Calculated properties

Q: What does HSE06//r²SCAN+rVV10 give for the reaction NH2(surface) + HBr(g) → Br(surface) + NH3(g) on GaN(10-10), with one NH2 on each top Ga and one H on each top N, after replacing 2.0 NH2 per nm² by Br (0.99 nm² cell) (remark: not checked against measurements)?
A: The mean differential reaction energy over the range from zero to this coverage is -1.17 eV and the interval-averaged reaction energy (coverage from 1.0/nm² to the current coverage) is -1.16 eV.

Task: estimate the r²SCAN+rVV10 result for the reaction I(g) → I(surface) on initially clean Ge(100)-p(2×2) with buckled dimers after adsorption of 7.8 I atoms per nm² (surface area of 1.28 nm² per cell) (remark: this method missed its lab check on metals; a rebuilt layer, which a real surface needn't reach).
Answer: mean differential reaction energy over the range from zero to this coverage -2.33 eV

Task: estimate the rev-vdW-DF2//r²SCAN+rVV10 result for the reaction O(surface) + 2 HCl(g) → 2 Cl(surface) + H2O(g) on m-WO3(001), clean before modification, with 1.8 O nm⁻² converted to 2 Cl each (surface area of 1.08 nm² per cell) (remark: not checked against measurements).
Answer: mean differential reaction energy over the range from zero to this coverage -0.49 eV and interval-averaged reaction energy (coverage from 0.9/nm² to the current coverage) -0.70 eV

Q: What does RPBE//r²SCAN+rVV10 give for the reaction O(surface) + 1/2 S2(g) → S(surface) + 1/2 O2(g) on initially bare α-Al2O3(1-102), after replacing 0.8 O per nm² by S (surface area of 1.22 nm² per cell) (remark: not checked against measurements)?
A: The mean differential reaction energy over the range from zero to this coverage is 2.21 eV.